## Mg₃ZnS₂Se₂ (I4/mmm), +2.25% axial strain along [100] at fixed cross-section
HSE06@PBE results
computed lowest direct bandgap: 1.923 eV

## KAlSTe (Pmm2)
r²SCAN results
formation enthalpy: -1.02 eV per atom

## SiSn (Cm)
GGA-PBEsol results
shortest interatomic distance involving Sn: 2.530 angstrom

## SnW₂MoS₈ (tin tungsten molybdenum sulfide) (P3m1)
PBE+D3(BJ) results
density of states within about 0.4 eV of the Fermi energy: 0.078 states/eV per atom

## Sc₄GeAlC₂ (P6̄m2), [0001] axis strained uniaxially by -1.5%
GGA-PBE results
average transverse strain: 0.243 %

## Ta₂NbSi₆ (tantalum niobium silicide) (C222), +1% equibiaxial strain in (001)
r²SCAN results
density of states within about 0.2 eV of the Fermi energy: 0.306 states/eV per atom
ΔE vs. the undeformed cell: 3.608 meV atom⁻¹
mean in-plane normal stress in the tension-positive convention: 4.034 GPa

## Tm₂FeSi₂ (thulium iron silicide) (C2/m)
GGA-PBE results
atomic volume: 18.2 Å³ per atom

## SrPbTi₂O₆ (strontium lead titanium oxide) (Fm3̄m), [111] axis strained uniaxially by +1.5%
PET-OMAD-S (machine-learned potential) results
atomic volume: 12.0 Å³ per atom